First-principles data

With ωB97M-V/SMD//B3LYP-D4, we obtain for the aqueous cleavage of the Ge-Si bond of GeH2(SiH3)-SiH3 (a cluster model of SiGe) by HF (1 further explicit water, etchant at 1 mol/L, direct path with no adduct) (remark: this method missed its lab check) a reactant-complex free energy at 25 °C, referenced to the free reactants of 28.9 kJ/mol, a Gibbs energy with respect to the infinitely separated reactants of the intermediate with the bond cleaved and a new group attached to the centre at 25 °C of 224.6 kJ/mol, a relative free energy of the second transition structure (H transfer) at 25 °C, with the sum of the isolated reactants set to zero of 233.9 kJ/mol and a ΔG(separated reactants → product complex) at 25 °C of 11.9 kJ/mol.
Calculations on the aqueous cleavage of the Si-Ge bond of Si(GeH3)3-GeH3 (a cluster model of SiGe) by acid hydrolysis with H3O⁺ (3 further explicit waters, etchant at 1 mol/L, direct path with no adduct) with LC-ωPBE-D3(BJ)/SMD//B3LYP-D4 (remark: this method missed its lab check; probably too high, as the hydronium must stay beside the bond) yield a reactant-complex free energy at 25 °C, referenced to the free reactants of 29.0 kJ/mol, a G(TS) − G(separated reactants) for Si–O bond making, Si–Ge bond breaking and 2 H transfers at 25 °C of 204.3 kJ/mol and a ΔG(separated reactants → product complex) at 25 °C of 12.9 kJ/mol.
Calculations on the aqueous oxidation of the Si-Si bond of Si(SiH3)(OH)2-SiH3 (a cluster model of silicon) by H2O2 (1 further explicit water, etchant at 1 mol/L, multistep oxidation) with PBE0-D3(BJ)/SMD//B3LYP-D4 (remark: this method missed its lab check) yield a reactant-complex free energy at 25 °C, referenced to the free reactants of 18.6 kJ/mol, a Gibbs activation energy ΔG‡ of TS1 measured from the separate reactants (2 H transfers with formation of the Si-O bond, 25 °C) of 106.3 kJ/mol, a Gibbs free energy change for forming the intermediate adduct from the separated reactants at 25 °C of 69.9 kJ/mol, a free energy of the second transition state (Si–O bond forming, Si–Si and O–O bonds breaking, hydrogen transfer) with respect to the isolated reactants at 25 °C of 74.2 kJ/mol and a ΔG(separated reactants → product complex) at 25 °C of -510.6 kJ/mol.
Calculations on the aqueous cleavage of the Ge-O bond of GeH(GeH3)2-OH (a cluster model of germanium) by OH⁻ (with 3 extra explicit water molecules and 1 M etchant, via an associative route) with ωB97M-V/SMD//B3LYP-D4 (remark: this method missed its lab check) yield a reactant-complex free energy at 25 °C, referenced to the free reactants of 16.0 kJ/mol, a Gibbs free energy of the first transition state (Ge-O bond formation and H transfer) relative to the separated reactants at 25 °C of 36.5 kJ/mol, a Gibbs free energy change for forming the intermediate adduct from the separated reactants at 25 °C of 32.8 kJ/mol, a ΔG(separated reactants → TS2) for Ge–O bond cleavage with transfer of hydrogen at 25 °C of 36.5 kJ/mol and a ΔG(separated reactants → product complex) at 25 °C of 17.5 kJ/mol.
With PBE0-D3(BJ)/SMD//B3LYP-D4, we obtain for the aqueous oxidation of the Si-Si bond of SiH(NH2)2-SiH3 (a cluster model of silicon-rich nitride) by H2O2 (3 further explicit waters, etchant at 1 mol/L, multistep oxidation) (remark: this method missed its lab check) a reactant-complex free energy at 25 °C, referenced to the free reactants of 13.2 kJ/mol, a Gibbs free energy change for forming the intermediate adduct from the separated reactants at 25 °C of -14.6 kJ/mol, a free energy of the second transition state (Si–O bond forming, Si–Si and O–O bonds breaking, hydrogen transfer) with respect to the isolated reactants at 25 °C of 12.9 kJ/mol and a ΔG(separated reactants → product complex) at 25 °C of -544.4 kJ/mol.
Calculations on NH2O⁻ attack on cluster-modeled low-k organosilicate (Si(OSiH3)(OH)2-CH3) in water with Si-C bond rupture (with 3 extra explicit water molecules and 1 M etchant, via an associative route) with ωB97M-V/C-PCM//B3LYP-D4 (remark: this method missed its lab check) yield a reactant-complex free energy at 25 °C, referenced to the free reactants of -30.1 kJ/mol, an activation free energy from the separated reactants to the first transition state (Si–O bond formation) at 25 °C of 21.8 kJ/mol, a Gibbs free energy change for forming the intermediate adduct from the separated reactants at 25 °C of 4.4 kJ/mol, a ΔG_TS2 relative to the free reactants (Si-C breaking with H transfer, T = 25 °C) of 118.5 kJ/mol and a ΔG(separated reactants → product complex) at 25 °C of -99.7 kJ/mol.
Calculations on the aqueous AlF2(H2O)-NHAl(OH)2(H2O) + OH⁻ reaction (Al–N cleavage, AlN cluster model) (3 more waters included explicitly, 1 mol dm⁻³ etchant, proceeds by hydrolysis) with ωB97M-V/SMD//B3LYP-D4 (remark: this method missed its lab check; includes the metal's uptake of water; the metal may hold too few waters; forms with a further bridge, which can be much lower, were left out) yield a reactant-complex free energy at 25 °C, referenced to the free reactants of -55.6 kJ/mol, a Gibbs energy of activation Δ‡G from separated reactants (aluminum–nitrogen bond cleavage, T = 25 °C) of -16.0 kJ/mol and a ΔG(separated reactants → product complex) at 25 °C of -94.0 kJ/mol.
With PBE0-D3(BJ)/SMD//B3LYP-D4, we obtain for the aqueous cleavage of the B-O bond of B(OH)F-OSi(OH)3 (a cluster model of borosilicate glass) by H2PO4⁻ (3 further explicit waters, etchant at 1 mol/L, associative path) (remark: this method missed its lab check) a reactant-complex free energy at 25 °C, referenced to the free reactants of -4.1 kJ/mol, a Gibbs free energy change for forming the intermediate adduct from the separated reactants at 25 °C of -25.2 kJ/mol, a ΔG(separated reactants → TS2) for B–O bond cleavage with transfer of hydrogen at 25 °C of 17.0 kJ/mol and a ΔG(separated reactants → product complex) at 25 °C of -13.4 kJ/mol.
With LC-ωPBE-D3(BJ)/SMD//B3LYP-D4, we obtain for the aqueous-phase scission of the Si–Si bond in SiH3-SiH3 (a molecular model of silicon) by HF (no additional explicit H2O molecules, 1 mol/L etchant, direct route without an adduct) (remark: this method missed its lab check) a reactant-complex free energy at 25 °C, referenced to the free reactants of 17.7 kJ/mol, a free-energy level of the transition state relative to the separated reactants, Si-F bond making with Si-Si scission and H transfer, 25 °C of 189.6 kJ/mol and a ΔG(separated reactants → product complex) at 25 °C of -79.1 kJ/mol.
With PBE0-D3(BJ)/SMD//B3LYP-D4, we obtain for Mo–O bond cleavage in MoO2(OH)-OMoO2OH (MoO3 cluster model) by two HF molecules in aqueous solution (reactants plus 3 explicit H2O, preformed etchant complex conc. 1 M, incoming group attaches to the metal first) (remark: this method missed its lab check; includes the metal's uptake of water; the metal may hold too few waters; forms with a further bridge, which can be much lower, were left out) a reactant-complex free energy at 25 °C, referenced to the free reactants of 20.1 kJ/mol, an activation free energy from the separated reactants to the first transition state (Mo–F bond formation) at 25 °C of 34.3 kJ/mol, a ΔG(INT1) at 25 °C relative to separated reactants (scissile bond intact, incoming non-water ligand coordinated to the metal) of 10.8 kJ/mol and a Gibbs free energy change from the isolated reactants to transition state 3 (molybdenum–oxygen bond scission) at 25 °C of 26.2 kJ/mol.
Calculations on Si nitride Si-N scission by HF (Si(NH2)3-NH2 cluster, aqueous phase) (with 6 extra explicit water molecules and 1 M etchant, via an associative route) with ωB97M-V/C-PCM//B3LYP-D4 (remark: this method missed its lab check) yield a reactant-complex free energy at 25 °C, referenced to the free reactants of -1.8 kJ/mol, an activation free energy from the separated reactants to the first transition state (Si–F bond formation) at 25 °C of 31.4 kJ/mol, a Gibbs free energy change for forming the intermediate adduct from the separated reactants at 25 °C of -35.0 kJ/mol, a Gibbs free energy of TS2 (Si–N bond cleavage) relative to the separated reactants at 25 °C of -15.6 kJ/mol and a ΔG(separated reactants → product complex) at 25 °C of -81.9 kJ/mol.
Calculations on aqueous-phase rupture of the Ge–O linkage in Ge(OH)F2-OSiH3, a cluster mimicking the oxide on SiGe, by the OH⁻ anion (with 3 extra explicit water molecules and 1 M etchant, via an associative route) with r²SCAN-D4/SMD//B3LYP-D4 (remark: this method missed its lab check) yield a reactant-complex free energy at 25 °C, referenced to the free reactants of -31.6 kJ/mol, an activation free energy from the separated reactants to the first transition state (Ge–O bond formation) at 25 °C of -19.4 kJ/mol, a free energy of intermediate 1 (adduct) at 25 °C with respect to the separated reactants of -32.9 kJ/mol, a Gibbs energy ΔG at 25 °C of transition state 2 (2 hydrogen transfers) referenced to infinitely separated reactants of -31.3 kJ/mol, a second-intermediate free energy referenced to the free reactants (adduct, 25 °C) of -97.7 kJ/mol and a relative Gibbs energy of the third transition state (Ge-O bond formation, 25 °C, separated reactants = 0) of -72.1 kJ/mol.
With r²SCAN-D4/SMD//B3LYP-D4, we obtain for the hydrolytic splitting of the Ge–Ge bond of the Ge model cluster Ge(OH)3-GeH3 in water with the help of NH3 (with 3 extra explicit water molecules and 1 M etchant, via an associative route) (remark: this method missed its lab check) a reactant-complex free energy at 25 °C, referenced to the free reactants of 13.8 kJ/mol, a Gibbs free energy of the first transition state (Ge-O bond formation and H transfer) relative to the separated reactants at 25 °C of 35.4 kJ/mol, a free energy of intermediate 1 (adduct) at 25 °C with respect to the separated reactants of 29.7 kJ/mol, a ΔG(TS2, Ge–Ge cleavage) vs. separated reactants at 25 °C of 94.1 kJ/mol, a ΔG(IM2) relative to isolated reactants (bond cleaved, new group on central atom, T = 25 °C) of 87.5 kJ/mol and a Gibbs energy ΔG of transition state 3 (hydrogen transfer step) with respect to infinitely separated reactants at 25 °C of 89.1 kJ/mol.
Calculations on the acidic hydrolysis of Si(SiH3)3–F (a cluster model for Si after halogen-based etching) at its Si–F bond by H3O⁺ in water (with 4 extra explicit water molecules and 1 M etchant, via an associative route) with LC-ωPBE-D3(BJ)/SMD//B3LYP-D4 (remark: this method missed its lab check; probably too high, as the hydronium must stay beside the bond) yield a reactant-complex free energy at 25 °C, referenced to the free reactants of 27.2 kJ/mol, a Gibbs free energy change for forming the intermediate adduct from the separated reactants at 25 °C of 66.1 kJ/mol and a ΔG(separated reactants → product complex) at 25 °C of 40.3 kJ/mol.
Calculations on the aqueous cleavage of the Ge-Si bond of GeH3-SiH3 (a cluster model of SiGe) by OH⁻ with N(CH3)4⁺ (3 further explicit waters, etchant at 1 mol/L, its parts already together, direct path with no adduct) with r²SCAN-D4/SMD//B3LYP-D4 (remark: this method missed its lab check) yield a reactant-complex free energy at 25 °C, referenced to the free reactants of 28.0 kJ/mol, a Gibbs free energy change from the isolated reactants to the first transition state, where the germanium–oxygen bond forms and the germanium–silicon bond breaks, at 25 °C of 109.9 kJ/mol, a Gibbs energy with respect to the infinitely separated reactants of the intermediate with the bond cleaved and a new group attached to the centre at 25 °C of 99.8 kJ/mol, a relative free energy of the second transition structure (H transfer) at 25 °C, with the sum of the isolated reactants set to zero of 99.0 kJ/mol and a ΔG(separated reactants → product complex) at 25 °C of 20.0 kJ/mol.
With LC-ωPBE-D3(BJ)/SMD//B3LYP-D4, we obtain for the aqueous oxidation of the Si-C bond of Si(OH)2F-CH3 (a cluster model of a low-k organosilicate) by H2SO5 (3 further explicit waters, etchant at 1 mol/L, its parts already together, multistep oxidation) (remark: this method missed its lab check) a reactant-complex free energy at 25 °C, referenced to the free reactants of 16.1 kJ/mol, a Gibbs free energy change for forming the intermediate adduct from the separated reactants at 25 °C of 67.8 kJ/mol, a relative free energy of the second TS (reference: separated reactants), C–O bond forming as the Si–C and O–O bonds break, with transfer of H, 25 °C of 167.1 kJ/mol and a ΔG(separated reactants → product complex) at 25 °C of -319.8 kJ/mol.
With r²SCAN-D4/SMD//B3LYP-D4, we obtain for aqueous HF attack on the Si-H bond of Si(SiH3)(OH)2-H, a cluster model of silicon, in the presence of H3O⁺ (3 additional explicit water molecules, 1 M preassociated etchant, associative pathway) (remark: this method missed its lab check) a reactant-complex free energy at 25 °C, referenced to the free reactants of 18.0 kJ/mol, a Gibbs activation energy ΔG‡ of TS1 measured from the separate reactants (3 H transfers with formation of the Si-F bond, 25 °C) of 46.7 kJ/mol, a Gibbs free energy change for forming the intermediate adduct from the separated reactants at 25 °C of 11.8 kJ/mol, a Gibbs free energy of TS2 (Si–H cleavage and 2 H transfers) relative to the separated reactants at 25 °C of 49.5 kJ/mol and a ΔG(separated reactants → product complex) at 25 °C of -91.5 kJ/mol.
With ωB97M-V/C-PCM//B3LYP-D4, we obtain for the Ti-N bond-breaking reaction in wet etching of an oxidized titanium nitride surface (modeled as the cluster Ti(OH)3-NH2) by aqueous H3PO4 (3 additional explicit water molecules, 1 M etchant, pathway in which the metal first binds the incoming group) (remark: this method missed its lab check; includes the metal's uptake of water; the metal may hold too few waters) a reactant-complex free energy at 25 °C, referenced to the free reactants of -44.8 kJ/mol, a ΔG(INT) relative to isolated reactants (bond unbroken, new metal-bound group other than H₂O, T = 25 °C) of -80.8 kJ/mol, a ΔG(separated reactants → TS2) for Ti–N bond cleavage with transfer of hydrogen at 25 °C of -30.7 kJ/mol and a ΔG(separated reactants → product complex) at 25 °C of -77.1 kJ/mol.
Calculations on the aqueous cleavage of the Ta-N bond of TaO(OH)2-NHTaO(OH)2 (a cluster model of the oxidised surface of a nitride of Ta) by F⁻ (3 further explicit waters, etchant at 1 mol/L, a path on which the metal first binds the new group) with LC-ωPBE-D3(BJ)/SMD//B3LYP-D4 (remark: this method missed its lab check; includes the metal's uptake of water; the metal may hold too few waters; forms with a further bridge, which can be much lower, were left out) yield a reactant-complex free energy at 25 °C, referenced to the free reactants of -93.4 kJ/mol, an activation free energy from the separated reactants to the first transition state (Ta–F bond formation) at 25 °C of -82.1 kJ/mol, a ΔG(INT) relative to isolated reactants (bond unbroken, new metal-bound group other than H₂O, T = 25 °C) of -154.5 kJ/mol, a Gibbs free energy of TS2 (Ta–N bond cleavage) relative to the separated reactants at 25 °C of -110.5 kJ/mol and a ΔG(separated reactants → product complex) at 25 °C of -187.6 kJ/mol.
With PBE0-D3(BJ)/SMD//B3LYP-D4, we obtain for the aqueous cleavage of the Ge-F bond of Ge(OH)3-F by HF with H3O⁺ (3 further explicit waters, etchant at 1 mol/L, its parts already together, associative path) (remark: this method missed its lab check) a reactant-complex free energy at 25 °C, referenced to the free reactants of 18.2 kJ/mol, a Gibbs free energy of the first transition state (Ge-F bond formation and H transfer) relative to the separated reactants at 25 °C of 36.2 kJ/mol, a Gibbs free energy change for forming the intermediate adduct from the separated reactants at 25 °C of 12.2 kJ/mol, a ΔG(separated reactants → TS2) for Ge–F bond cleavage with transfer of hydrogen at 25 °C of 33.0 kJ/mol and a ΔG(separated reactants → product complex) at 25 °C of 19.6 kJ/mol.
With r²SCAN-D4/SMD//B3LYP-D4, we obtain for hydrolysis of the Ge–O bond in the GeO2 cluster model Ge(OH)3-OGe(OH)3 by H2O in aqueous solution (associative reaction in pure water with 4 more waters included explicitly) (remark: this method missed its lab check) a reactant-complex free energy at 25 °C, referenced to the free reactants of -1.3 kJ/mol, a free energy of intermediate 1 (adduct) at 25 °C with respect to the separated reactants of 14.9 kJ/mol, a second-intermediate free energy referenced to the free reactants (adduct, 25 °C) of 32.0 kJ/mol, a Gibbs free energy of the third intermediate (adduct) relative to the separated reactants at 25 °C of 21.3 kJ/mol and a ΔG(separated reactants → product complex) at 25 °C of -1.7 kJ/mol.
Calculations on the bond-cleaving attack of F⁻ in water on the Hf–N bond of HfF3-NHHf(OH)3 (a model cluster for an oxidized Hf nitride surface) (3 additional explicit water molecules, 1 M etchant, pathway in which the metal first binds the incoming group) with r²SCAN-D4/SMD//B3LYP-D4 (remark: this method missed its lab check; includes the metal's uptake of water; the metal may hold too few waters; forms with a further bridge, which can be much lower, were left out) yield a reactant-complex free energy at 25 °C, referenced to the free reactants of -162.8 kJ/mol, an activation free energy from the separated reactants to the first transition state (Hf–F bond formation) at 25 °C of -148.0 kJ/mol, a ΔG(INT) relative to isolated reactants (bond unbroken, new metal-bound group other than H₂O, T = 25 °C) of -229.7 kJ/mol, a Gibbs free energy of TS2 (Hf–N bond cleavage) relative to the separated reactants at 25 °C of -142.1 kJ/mol and a ΔG(separated reactants → product complex) at 25 °C of -256.2 kJ/mol.
Calculations on the aqueous cleavage of the Si-N bond of Si(OH)F2-NHSiH3 (a cluster model of silicon nitride) by H2F3⁻ (3 further explicit waters, etchant at 1 mol/L, associative path) with LC-ωPBE-D3(BJ)/SMD//B3LYP-D4 (remark: this method missed its lab check) yield a reactant-complex free energy at 25 °C, referenced to the free reactants of 19.2 kJ/mol, an activation free energy from the separated reactants to the first transition state (Si–F bond formation) at 25 °C of 34.6 kJ/mol, a free energy of intermediate 1 (adduct) at 25 °C with respect to the separated reactants of 4.7 kJ/mol, a Gibbs energy ΔG at 25 °C of transition state 2 (2 hydrogen transfers) referenced to infinitely separated reactants of 11.4 kJ/mol, a second-intermediate free energy referenced to the free reactants (adduct, 25 °C) of -12.5 kJ/mol and a ΔG(separated reactants → product complex) at 25 °C of -46.1 kJ/mol.
With ωB97M-V/SMD//B3LYP-D4, we obtain for Si–Si bond scission by aqueous HF2⁻ in Si(OH)3-Si(SiH3)2GeH3 (SiGe cluster model) (with 3 extra explicit water molecules and 1 M etchant, via an associative route) (remark: this method missed its lab check) a reactant-complex free energy at 25 °C, referenced to the free reactants of 5.9 kJ/mol, a Gibbs free energy of the first transition state (Si-F bond formation and H transfer) relative to the separated reactants at 25 °C of 34.2 kJ/mol, a free energy of intermediate 1 (adduct) at 25 °C with respect to the separated reactants of 23.1 kJ/mol, a ΔG(TS2, Si–Si cleavage) vs. separated reactants at 25 °C of 30.5 kJ/mol, a ΔG(IM2) relative to isolated reactants (bond cleaved, new group on central atom, T = 25 °C) of 1.8 kJ/mol and a Gibbs energy ΔG of transition state 3 (hydrogen transfer step) with respect to infinitely separated reactants at 25 °C of 15.0 kJ/mol.